Calculated properties

| Formula | Space group | System | Theory | Remark | Quadrupole coupling constant of ⁶⁷Zn [MHz] | Local spin population from Voronoi analysis [electrons] |
|---|---|---|---|---|---|---|
| wurtzite ZnO | P63mc | defect pair of a native Zn interstitial and a N-for-O substitution, charge +2, spin 1/2, about C1 symmetry, nucleus: Zn with 3 O at 1.91 to 2.00 Å and 1 N at 2.20 Å, 2.2 Å from the atom with the most spin | DD-PBE0 on HSE06 geometries | - | 32.1 | 0.029 |
| InGaZnO4 | P2/m | Sn on Ga's site next to a vacancy of Ga, Ga and Zn ordered in rows, charge -1, spin 1/2, about C1 symmetry, nucleus: Zn with 4 O at 1.96 to 1.99 Å, 1.99 Å from the atom with the most spin | PBEsol on HSE06 geometries | this charge is never the stable one | 8.73 | 0.017 |